First-principles data

strontium bromide iodide (No. 12) / r²SCAN+rVV10 / electron effective mass along b: 0.57 m0 / effective electron mass at 2° to the c direction: 0.64 m0 / mn* at 2° to the bc-plane normal: 1.3 m0
ZrP2Se7 (Fddd) / r²SCAN+rVV10 / me*[001]: 0.74 m0 / electron effective mass along b: 1.8 m0 / me*[100]: 3.6 m0